First-principles data

Crystal & Symmetry & Case & Theory & Remark & Aluminum-27 nuclear quadrupole coupling eQV_zz/h [MHz] & Spin density integrated over the atom's Voronoi cell [electrons] \\
\hline
α-Al2O3 & R-3c & La_Al-O_i pair, charge -1, spin 1/2, about C1 symmetry, nucleus: Al with 6 O at 1.80 to 2.05 Å, 2.41 Å from the atom with the most spin & r2SCAN on HSE06 geometries & this charge is never the stable one & -6.43 & -0.005 \\
AlN & - & Mg_Al-Sc_Al pair, charge 0, spin 1/2, about Cs symmetry, nucleus: Al with 4 N at 1.89 to 1.90 Å, 2.86 Å from the atom with the most spin & DD-PBE0 on HSE06 geometries & - & 1.51 & -0.004 \\